First-principles data

crystal & symmetry & case & method & result \\
\hline
AlBN2 & R3m & at 3 GPa & AM05 & mean atomic volume 8 A^3/atom \\
Ca2Sn4Se5S & Cmmm & - & mBEEF & mean atomic volume 27 A^3/atom \\
Ga8N5P3 & P3m1 & - & PET-OMat-S (machine-learned potential) & mean atomic volume 15 A^3/atom \\
Al8CoPtNi2 & C2/m & - & PET-OMat-S (machine-learned potential) & formation energy -0.4 eV atom⁻¹ \\